{"formula": "LaNiSi", "sg": "P63/mmc", "xc": "r²SCAN", "mean atoms-in-molecules (AIM) basin volume for La [Å3]": 22.2, "mean atoms-in-molecules (AIM) basin volume for Ni [Å3]": 18.1, "mean atoms-in-molecules (AIM) basin volume for Si [Å3]": 21.4}
{"formula": "tetragonal Li2TlAlO4", "sg": "I-42m", "xc": "r²SCAN", "mean atoms-in-molecules (AIM) basin volume for Li [Å3]": 3.0, "mean atoms-in-molecules (AIM) basin volume for Tl [Å3]": 18.5, "mean atoms-in-molecules (AIM) basin volume for Al [Å3]": 3.6, "mean atoms-in-molecules (AIM) basin volume for O [Å3]": 16.0}
{"formula": "Sr3Rh6Bi5", "sg": "Pmmn", "xc": "r²SCAN", "mean atoms-in-molecules (AIM) basin volume for Sr [Å3]": 19.0, "mean atoms-in-molecules (AIM) basin volume for Rh [Å3]": 22.5, "mean atoms-in-molecules (AIM) basin volume for Bi [Å3]": 27.5}
{"formula": "K3Bi3USe8", "sg": "R-3m", "xc": "r²SCAN+rVV10", "mean atoms-in-molecules (AIM) basin volume for K [Å3]": 22.1, "mean atoms-in-molecules (AIM) basin volume for Bi [Å3]": 23.8, "mean atoms-in-molecules (AIM) basin volume for U [Å3]": 21.0, "mean atoms-in-molecules (AIM) basin volume for Se [Å3]": 38.3}
{"formula": "orthorhombic Ti5VIr6", "sg": "Immm", "xc": "r²SCAN", "mean atoms-in-molecules (AIM) basin volume for Ti [Å3]": 8.7, "mean atoms-in-molecules (AIM) basin volume for V [Å3]": 10.3, "mean atoms-in-molecules (AIM) basin volume for Ir [Å3]": 20.5}
{"formula": "tetragonal Ca3Cu2O4Cl2", "sg": "I4/mmm", "xc": "r²SCAN+U", "mean atoms-in-molecules (AIM) basin volume for Ca [Å3]": 12.0, "mean atoms-in-molecules (AIM) basin volume for Cu [Å3]": 10.0, "mean atoms-in-molecules (AIM) basin volume for O [Å3]": 12.2, "mean atoms-in-molecules (AIM) basin volume for Cl [Å3]": 27.3}
{"formula": "tetragonal CoRuAl2", "sg": "P4/mmm", "xc": "r²SCAN", "mean atoms-in-molecules (AIM) basin volume for Co [Å3]": 16.4, "mean atoms-in-molecules (AIM) basin volume for Ru [Å3]": 23.2, "mean atoms-in-molecules (AIM) basin volume for Al [Å3]": 5.1}
{"formula": "skutterudite PrRu4As12", "xc": "r²SCAN", "mean atoms-in-molecules (AIM) basin volume for Pr [Å3]": 20.0, "mean atoms-in-molecules (AIM) basin volume for Ru [Å3]": 16.5, "mean atoms-in-molecules (AIM) basin volume for As [Å3]": 18.8}